Computed values

[HSE06 on r2SCAN geometries] amorphous InGaZnO4 of low density (5.53 g/cm³), O atom (bonded to 2 In and 1 Ga at 1.90 to 2.18 Å), defect-free, quenched sample 6 (remark: such values missed their lab check; a learned potential made the glass): quadrupole coupling C_Q of ¹⁷O = 5.87 MHz